Compound	System	Functional	Remark	Result
amorphous Si3N4, surface groups: 4.3 NH2/nm² + 4.3 NH/nm²	reaction [C4H10N]H* + RuO4 → [C4H10N]ORuO2(OH)* at a full inhibitor layer of butylamine (bound by BuNH2 → C4H11N*; 1.7 per nm²), less one molecule per cell,, slab cell with a surface area of 1.16 nm²	rev-vdW-DF2//r2SCAN+rVV10	not checked against measurements; its edge-sharing tetrahedra may be unusually reactive; one patch of a glass that a learned potential made; the slab has a lower form	reaction energy (from the separated reactants to the adsorbed products) -1.81 eV
P(CH3)2* fragmentation step giving PCH3* + CH3* on a θ-CuAl2(001) slab terminated by Al	-	optB88-vdW//rev-vdW-DF2	not checked against measurements	reaction energy (each species adsorbed separately) -0.48 eV